Computed values

Within harmonic transition-state theory on RPBE//rev-vdW-DF2, the reaction MoO(acac)2(OH)* + H* → MoO(acac)2* + H2O* on Mo(111) (acac: acetylacetonate) (remark: close to its periodic image, so may depend on the cell's size; the barrier may be far too high, as the path may not begin at the reactant's lowest pose; only an estimate, as no saddle converged) is found to have a log10 of the forward rate constant in s⁻¹ (200 °C, per site at unit coverages) of -18.5, a log10 of the forward rate constant in s⁻¹ (300 °C, per site at unit coverages) of -13.0 and a log10 of the forward rate constant in s⁻¹ (400 °C, per site at unit coverages) of -9.1.
MoBr4* → MoBr3* + Br* on tetragonal MoSi2(112), Si-terminated, 4.0 N(CH3)2 nm⁻² precoverage (A = 1.24 nm²) was studied in harmonic transition-state theory on optB88-vdW//rev-vdW-DF2 (remark: the same calculation in rev-vdW-DF2 missed its lab check on clean surfaces' barriers; an adsorbed state may be short-lived; the surface itself rearranges; the layer rearranges into a higher form than its reference, and a lower one may exist; the path may rise further; only an estimate, as no saddle converged; may be too fast, as any rise to the separated fragments isn't counted), where its log10 of the forward rate constant in s⁻¹ (200 °C) equals -3.3, its log10 of the forward rate constant in s⁻¹ (300 °C) equals -1.0 and its log10 of the forward rate constant in s⁻¹ (400 °C) equals 0.5.
the reaction Ir(CH2CHCH2)(CO)3* → Ir(CH2CHCH2)(CO)2* + CO* on Ir(111) precovered with 5.6 CO per nm² (1.61 nm² cell) was studied in harmonic transition-state theory on optB88-vdW//rev-vdW-DF2 (remark: the same calculation in rev-vdW-DF2 missed its lab check on clean surfaces' barriers; a bond is so stretched that an adsorbate may be little more than its pieces; a ligand is bound by another atom than usual; an adsorbed state may be short-lived; the barrier may be far too high, as the path may not begin at the reactant's lowest pose; may be too fast, as any rise to the separated fragments isn't counted), where its log10 of the forward rate constant in s⁻¹ (200 °C) equals 4.1, its log10 of the forward rate constant in s⁻¹ (300 °C) equals 5.7 and its log10 of the forward rate constant in s⁻¹ (400 °C) equals 6.8.
cleavage of hydrogen from surface-bound CH3OH, with CH2OH and H both staying adsorbed, on NiAl(100) terminated by aluminum was studied in harmonic transition-state theory on rev-vdW-DF2 (remark: this method missed its lab check on barriers), where its log10 of the forward rate constant in s⁻¹ (200 °C) equals 1.0, its log10 of the forward rate constant in s⁻¹ (300 °C) equals 2.9, its log10 of the forward rate constant in s⁻¹ (400 °C) equals 4.2, its log10 of the backward rate constant in s⁻¹ (300 °C, per site at unit coverages) equals -3.0 and its log10 of the reaction probability per collision from the gas (300 °C) equals -4.7.
Within harmonic transition-state theory on optB88-vdW//rev-vdW-DF2, the reaction Ru(CH2CHCHCH2)(CO)3* → Ru(CH2CHCHCH)(CO)3* + H* on Ru(0001) precovered with 10.1 O per nm² (1.59 nm² cell) (remark: the same calculation in rev-vdW-DF2 missed its lab check on clean surfaces' barriers; a ligand is bound by another atom than usual; may be too fast, as any rise to the separated fragments isn't counted) is found to have a log10 of the forward rate constant in s⁻¹ (200 °C) of 2.1, a log10 of the forward rate constant in s⁻¹ (300 °C) of 4.0 and a log10 of the forward rate constant in s⁻¹ (400 °C) of 5.3.
Within harmonic transition-state theory on rev-vdW-DF2, the reaction Ru(tmm)(CO)3* → Ru(CO)3* + tmm* on Al-terminated RuAl(100) precovered with 14.9 Al per nm² (1.61 nm² cell, tmm: trimethylenemethane) (remark: this method missed its lab check on clean surfaces' barriers; the surface itself rearranges; an adsorbed state may be short-lived; the barrier may be far too high, as the path may not begin at the reactant's lowest pose; the layer is metastable; the path may rise further; only an estimate, as no saddle converged; may be too fast, as any rise to the separated fragments isn't counted) is found to have a log10 of the forward rate constant in s⁻¹ (200 °C) of 4.2, a log10 of the forward rate constant in s⁻¹ (300 °C) of 5.8 and a log10 of the forward rate constant in s⁻¹ (400 °C) of 6.9.
Within harmonic transition-state theory on rev-vdW-DF2, the reaction NiCl2* + H* → NiCl* + HCl* on the Ni(111) surface (remark: this method missed its lab check on barriers; the saddle is only one stage's, and another may be higher; DFT didn't follow the whole path) is found to have a log10 of the forward rate constant in s⁻¹ (200 °C, per site at unit coverages) of -5.4, a log10 of the forward rate constant in s⁻¹ (300 °C, per site at unit coverages) of -1.8, a log10 of the forward rate constant in s⁻¹ (400 °C, per site at unit coverages) of 0.7 and a log10 of the backward rate constant in s⁻¹ (300 °C, per site at unit coverages) of 12.2.
the reaction AlCl3* + CuCl* → AlCl4* + Cu* on Al/Cu-terminated θ-CuAl2(101) was studied in harmonic transition-state theory on RPBE//rev-vdW-DF2, where its log10 of the forward rate constant in s⁻¹ (200 °C, per site at unit coverages) equals 4.5, its log10 of the forward rate constant in s⁻¹ (300 °C, per site at unit coverages) equals 5.8, its log10 of the forward rate constant in s⁻¹ (400 °C, per site at unit coverages) equals 6.8 and its log10 of the backward rate constant in s⁻¹ (300 °C, per site at unit coverages) equals 8.7.
Within harmonic transition-state theory on r²SCAN+rVV10//rev-vdW-DF2, *CH3CH2I → *CH3CHI + *H on Rh(111) predosed with iodine to 5.0 atoms nm⁻² (A = 1.01 nm²) (remark: the same calculation in rev-vdW-DF2 missed its lab check on clean surfaces' barriers; the slab's lower magnetic state isn't used) is found to have a log10 of the forward rate constant in s⁻¹ (200 °C) of 2.9, a log10 of the forward rate constant in s⁻¹ (300 °C) of 4.6, a log10 of the forward rate constant in s⁻¹ (400 °C) of 5.7, a log10 of the backward rate constant in s⁻¹ (300 °C, per site at unit coverages) of 6.2 and a log10 of the reaction probability per collision from the gas (300 °C, if the layer doesn't block it) of -6.2.
TiI4* dissociation to TiI3* and I* on N(CH3)2-precovered (3.7 nm⁻²), Si-terminated C54-TiSi2(111) (A = 1.36 nm²) was studied in harmonic transition-state theory on RPBE//rev-vdW-DF2 (remark: the surface itself rearranges; the layer rearranges into a higher form than its reference, and a lower one may exist; may be too fast, as any rise to the separated fragments isn't counted), where its log10 of the forward rate constant in s⁻¹ (200 °C) equals -24.8, its log10 of the forward rate constant in s⁻¹ (300 °C) equals -18.4, its log10 of the forward rate constant in s⁻¹ (400 °C) equals -14.0 and its log10 of the reaction probability per collision from the gas (300 °C, if the layer doesn't block it) equals -36.5.
Within harmonic transition-state theory on optB88-vdW//rev-vdW-DF2, the reaction Ti(CH3CH(CH3)O)* → Ti(CH3CH(CH2)O)* + H* on Si/Ti-terminated Ti5Si3(0001) (remark: the same calculation in rev-vdW-DF2 missed its lab check on barriers; the program warned about an electronic state) is found to have a log10 of the forward rate constant in s⁻¹ (200 °C) of 6.9, a log10 of the forward rate constant in s⁻¹ (300 °C) of 7.9, a log10 of the forward rate constant in s⁻¹ (400 °C) of 8.6 and a log10 of the backward rate constant in s⁻¹ (300 °C, per site at unit coverages) of -5.0.
cyclo[C(CH2)CCCHCH]* + * → cyclo[C(CH)CCCHCH]* + H* on Al-terminated ZrAl3(110) in the D0_23 structure was studied in harmonic transition-state theory on RPBE//rev-vdW-DF2, where its log10 of the forward rate constant in s⁻¹ (200 °C) equals -2.0, its log10 of the forward rate constant in s⁻¹ (300 °C) equals 0.7, its log10 of the forward rate constant in s⁻¹ (400 °C) equals 2.5 and its log10 of the backward rate constant in s⁻¹ (300 °C, per site at unit coverages) equals 2.5.